{"formula": "amorphous Ge21S61Te18", "xc": "r2SCAN+rVV10", "remark": "a learned potential made the glass; this method failed its lab check; its conductivities tend to be low", "vibrational thermal conductivity at 600 K in the Allen–Feldman model [W/m·K]": 0.158}
{"formula": "amorphous germanium-tellurium-selenium (34 at.% Ge, 45 at.% Te and 21 at.% Se)", "xc": "r2SCAN+rVV10", "remark": "a learned potential made the glass; this method failed its lab check; its conductivities tend to be low", "vibrational thermal conductivity at 600 K in the Allen–Feldman model [W/m·K]": 0.142}
{"formula": "a-Ta16.9Nb8.2Hf4.1O70.8", "xc": "r2SCAN+rVV10", "remark": "a learned potential made the glass; this method failed its lab check; its conductivities tend to be low", "vibrational thermal conductivity at 600 K in the Allen–Feldman model [W/m·K]": 0.798}
{"formula": "amorphous Si66Zn18Al16 oxide", "xc": "r2SCAN+rVV10", "remark": "a learned potential made the glass; this method failed its lab check; its conductivities tend to be low", "vibrational thermal conductivity at 600 K in the Allen–Feldman model [W/m·K]": 1.05}
{"formula": "amorphous germanium-selenium (21 at.% Ge and 79 at.% Se)", "xc": "r2SCAN+rVV10", "remark": "a learned potential made the glass; this method failed its lab check; its conductivities tend to be low", "vibrational thermal conductivity at 100 K in the Allen–Feldman model [W/m·K]": 0.118, "vibrational thermal conductivity at 150 K in the Allen–Feldman model [W/m·K]": 0.125, "vibrational thermal conductivity at 200 K in the Allen–Feldman model [W/m·K]": 0.128, "vibrational thermal conductivity at 250 K in the Allen–Feldman model [W/m·K]": 0.130, "vibrational thermal conductivity at 400 K in the Allen–Feldman model [W/m·K]": 0.132, "vibrational thermal conductivity at 500 K in the Allen–Feldman model [W/m·K]": 0.132}
{"formula": "amorphous C80H20 at 2.340 g/cm³", "xc": "r2SCAN+rVV10", "remark": "a learned potential made the glass; this method failed its lab check; its conductivities tend to be low", "vibrational thermal conductivity at 100 K in the Allen–Feldman model [W/m·K]": 0.412, "vibrational thermal conductivity at 150 K in the Allen–Feldman model [W/m·K]": 0.742, "vibrational thermal conductivity at 200 K in the Allen–Feldman model [W/m·K]": 1.07, "vibrational thermal conductivity at 250 K in the Allen–Feldman model [W/m·K]": 1.35, "vibrational thermal conductivity at 400 K in the Allen–Feldman model [W/m·K]": 1.97, "vibrational thermal conductivity at 500 K in the Allen–Feldman model [W/m·K]": 2.22}
{"formula": "amorphous germanium-antimony-selenium (21 at.% Ge, 6 at.% Sb and 73 at.% Se)", "xc": "r2SCAN+rVV10", "remark": "a learned potential made the glass; this method failed its lab check; its conductivities tend to be low", "vibrational thermal conductivity at 100 K in the Allen–Feldman model [W/m·K]": 0.118, "vibrational thermal conductivity at 150 K in the Allen–Feldman model [W/m·K]": 0.125, "vibrational thermal conductivity at 200 K in the Allen–Feldman model [W/m·K]": 0.128, "vibrational thermal conductivity at 250 K in the Allen–Feldman model [W/m·K]": 0.129, "vibrational thermal conductivity at 400 K in the Allen–Feldman model [W/m·K]": 0.131, "vibrational thermal conductivity at 500 K in the Allen–Feldman model [W/m·K]": 0.132}
{"formula": "a-Zr21.2Hf15.3O44.4N19", "xc": "r2SCAN+rVV10", "remark": "a learned potential made the glass; this method failed its lab check; its conductivities tend to be low", "vibrational thermal conductivity at 600 K in the Allen–Feldman model [W/m·K]": 1.07}
{"formula": "a-Nb18.5Si11.8O69.7", "xc": "r2SCAN+rVV10", "remark": "a learned potential made the glass; the cells have voids; this method failed its lab check; its conductivities tend to be low", "vibrational thermal conductivity at 600 K in the Allen–Feldman model [W/m·K]": 0.782}
{"formula": "a-Hf25.3Si8O66.7", "xc": "r2SCAN+rVV10", "remark": "a learned potential made the glass; this method failed its lab check; its conductivities tend to be low", "vibrational thermal conductivity at 600 K in the Allen–Feldman model [W/m·K]": 0.845}
{"formula": "amorphous Sb32Se68", "xc": "r2SCAN+rVV10", "remark": "a learned potential made the glass; this method failed its lab check; its conductivities tend to be low", "vibrational thermal conductivity at 100 K in the Allen–Feldman model [W/m·K]": 0.148, "vibrational thermal conductivity at 150 K in the Allen–Feldman model [W/m·K]": 0.157, "vibrational thermal conductivity at 200 K in the Allen–Feldman model [W/m·K]": 0.160, "vibrational thermal conductivity at 250 K in the Allen–Feldman model [W/m·K]": 0.162, "vibrational thermal conductivity at 400 K in the Allen–Feldman model [W/m·K]": 0.164, "vibrational thermal conductivity at 500 K in the Allen–Feldman model [W/m·K]": 0.164}
{"formula": "amorphous gallium-tellurium-selenium (17 at.% Ga, 28 at.% Te and 55 at.% Se)", "xc": "r2SCAN+rVV10", "remark": "a learned potential made the glass; this method failed its lab check; its conductivities tend to be low", "vibrational thermal conductivity at 600 K in the Allen–Feldman model [W/m·K]": 0.146}
{"formula": "a-SiN0.099 (ρ = 2.351 g/cm³)", "xc": "r2SCAN+rVV10", "remark": "a learned potential made the glass; this method failed its lab check; its conductivities tend to be low", "vibrational thermal conductivity at 100 K in the Allen–Feldman model [W/m·K]": 0.456, "vibrational thermal conductivity at 150 K in the Allen–Feldman model [W/m·K]": 0.600, "vibrational thermal conductivity at 200 K in the Allen–Feldman model [W/m·K]": 0.682, "vibrational thermal conductivity at 250 K in the Allen–Feldman model [W/m·K]": 0.730, "vibrational thermal conductivity at 400 K in the Allen–Feldman model [W/m·K]": 0.793, "vibrational thermal conductivity at 500 K in the Allen–Feldman model [W/m·K]": 0.809}
{"formula": "amorphous Hf77La18Si5 oxide", "xc": "r2SCAN+rVV10", "remark": "a learned potential made the glass; this method failed its lab check; its conductivities tend to be low", "vibrational thermal conductivity at 100 K in the Allen–Feldman model [W/m·K]": 0.413, "vibrational thermal conductivity at 150 K in the Allen–Feldman model [W/m·K]": 0.561, "vibrational thermal conductivity at 200 K in the Allen–Feldman model [W/m·K]": 0.671, "vibrational thermal conductivity at 250 K in the Allen–Feldman model [W/m·K]": 0.750, "vibrational thermal conductivity at 400 K in the Allen–Feldman model [W/m·K]": 0.875, "vibrational thermal conductivity at 500 K in the Allen–Feldman model [W/m·K]": 0.913}
{"formula": "a-Si29.2Y10.8O31.2N28.8", "xc": "r2SCAN+rVV10", "remark": "a learned potential made the glass; this method failed its lab check; its conductivities tend to be low", "vibrational thermal conductivity at 100 K in the Allen–Feldman model [W/m·K]": 0.393, "vibrational thermal conductivity at 150 K in the Allen–Feldman model [W/m·K]": 0.579, "vibrational thermal conductivity at 200 K in the Allen–Feldman model [W/m·K]": 0.718, "vibrational thermal conductivity at 250 K in the Allen–Feldman model [W/m·K]": 0.821, "vibrational thermal conductivity at 400 K in the Allen–Feldman model [W/m·K]": 1.00, "vibrational thermal conductivity at 500 K in the Allen–Feldman model [W/m·K]": 1.07}
{"formula": "a-Al24.3Hf9.4Mg5.5O60.8", "xc": "r2SCAN+rVV10", "remark": "a learned potential made the glass; this method failed its lab check; its conductivities tend to be low", "vibrational thermal conductivity at 100 K in the Allen–Feldman model [W/m·K]": 0.415, "vibrational thermal conductivity at 150 K in the Allen–Feldman model [W/m·K]": 0.649, "vibrational thermal conductivity at 200 K in the Allen–Feldman model [W/m·K]": 0.833, "vibrational thermal conductivity at 250 K in the Allen–Feldman model [W/m·K]": 0.971, "vibrational thermal conductivity at 400 K in the Allen–Feldman model [W/m·K]": 1.20, "vibrational thermal conductivity at 500 K in the Allen–Feldman model [W/m·K]": 1.28}
{"formula": "amorphous Si72La28 oxide", "xc": "r2SCAN+rVV10", "remark": "a learned potential made the glass; this method failed its lab check; its conductivities tend to be low", "vibrational thermal conductivity at 100 K in the Allen–Feldman model [W/m·K]": 0.351, "vibrational thermal conductivity at 150 K in the Allen–Feldman model [W/m·K]": 0.464, "vibrational thermal conductivity at 200 K in the Allen–Feldman model [W/m·K]": 0.545, "vibrational thermal conductivity at 250 K in the Allen–Feldman model [W/m·K]": 0.604, "vibrational thermal conductivity at 400 K in the Allen–Feldman model [W/m·K]": 0.712, "vibrational thermal conductivity at 500 K in the Allen–Feldman model [W/m·K]": 0.752}
{"formula": "amorphous arsenic-selenium (11 at.% As and 89 at.% Se)", "xc": "r2SCAN+rVV10", "remark": "a learned potential made the glass; this method failed its lab check; its conductivities tend to be low", "vibrational thermal conductivity at 100 K in the Allen–Feldman model [W/m·K]": 0.126, "vibrational thermal conductivity at 150 K in the Allen–Feldman model [W/m·K]": 0.132, "vibrational thermal conductivity at 200 K in the Allen–Feldman model [W/m·K]": 0.135, "vibrational thermal conductivity at 250 K in the Allen–Feldman model [W/m·K]": 0.137, "vibrational thermal conductivity at 400 K in the Allen–Feldman model [W/m·K]": 0.138, "vibrational thermal conductivity at 500 K in the Allen–Feldman model [W/m·K]": 0.139}
{"formula": "a-Bi22.5Pb11.9Al8.1O57.6", "xc": "r2SCAN+rVV10", "remark": "a learned potential made the glass; this method failed its lab check; its conductivities tend to be low", "vibrational thermal conductivity at 100 K in the Allen–Feldman model [W/m·K]": 0.243, "vibrational thermal conductivity at 150 K in the Allen–Feldman model [W/m·K]": 0.316, "vibrational thermal conductivity at 200 K in the Allen–Feldman model [W/m·K]": 0.367, "vibrational thermal conductivity at 250 K in the Allen–Feldman model [W/m·K]": 0.401, "vibrational thermal conductivity at 400 K in the Allen–Feldman model [W/m·K]": 0.453, "vibrational thermal conductivity at 500 K in the Allen–Feldman model [W/m·K]": 0.467}
{"formula": "amorphous La50Hf40Bi10 oxide", "xc": "r2SCAN+rVV10", "remark": "a learned potential made the glass; this method failed its lab check; its conductivities tend to be low", "vibrational thermal conductivity at 600 K in the Allen–Feldman model [W/m·K]": 0.805}
{"formula": "a-Hf14.6Si11.8Al8.3O65.3", "xc": "r2SCAN+rVV10", "remark": "a learned potential made the glass; this method failed its lab check; its conductivities tend to be low", "vibrational thermal conductivity at 600 K in the Allen–Feldman model [W/m·K]": 0.860}
{"formula": "a-Ta10.1Ti10.1Bi5.5Te6.8O67.4", "xc": "r2SCAN+rVV10", "remark": "a learned potential made the glass; this method failed its lab check; its conductivities tend to be low", "vibrational thermal conductivity at 600 K in the Allen–Feldman model [W/m·K]": 0.777}
{"formula": "a-Al33.5Hf5.4O61.1", "xc": "r2SCAN+rVV10", "remark": "a learned potential made the glass; this method failed its lab check; its conductivities tend to be low", "vibrational thermal conductivity at 600 K in the Allen–Feldman model [W/m·K]": 1.55}
{"formula": "a-Ti20.2Ta7.5Sc3.3Zr1.6O67.4", "xc": "r2SCAN+rVV10", "remark": "a learned potential made the glass; this method failed its lab check; its conductivities tend to be low", "vibrational thermal conductivity at 100 K in the Allen–Feldman model [W/m·K]": 0.433, "vibrational thermal conductivity at 150 K in the Allen–Feldman model [W/m·K]": 0.635, "vibrational thermal conductivity at 200 K in the Allen–Feldman model [W/m·K]": 0.785, "vibrational thermal conductivity at 250 K in the Allen–Feldman model [W/m·K]": 0.894, "vibrational thermal conductivity at 400 K in the Allen–Feldman model [W/m·K]": 1.07, "vibrational thermal conductivity at 500 K in the Allen–Feldman model [W/m·K]": 1.13}